Calculated properties

Crystal & Space group & Functional & Density of states at the Fermi level [per eV per atom] \\
\hline
Y3Mg3CuGaAl & P-6 & r2SCAN & 0.40 \\
Ca2AgSn2 & P4/mbm & r2SCAN & 0.33 \\
Ga4Co2Hf3 & No. 174 & r2SCAN & 0.36 \\
Pt6TiSc & No. 123 & r2SCAN & 0.43 \\